Calculated properties

Q: What does r2SCAN+U give for weberite Na₂NiCrF₇?
A: The K/μ is 1.81, the v_l is 5.75 km s⁻¹, the speed of sound (transverse waves) is 3.24 km s⁻¹, the average acoustic velocity is 3.61 km s⁻¹, the Debye temperature θ_D is 465 K and the κ_L,min is 1.3 W/m-K.

Task: estimate the r2SCAN result for RbIn(CO₃)₂ in #148.
Answer: energy above the ground-state hull 0.0 meV per atom, cohesive energy (E_coh) 5.28 eV atom⁻¹ and density 3.77 g cm⁻³

Q: What does r2SCAN give for Mg₅InAl₂ in #140?
A: The ε′(633 nm) is -30 and the Im(ε) at 633 nm is 20.

Q: What does r2SCAN+rVV10 give for Y₆SbTe₃Se₂ in #12?
A: The NN Y–Se separation is 2.87 Å, the NN Y–Sb separation is 2.98 Å and the NN Y–Te separation is 3.06 Å.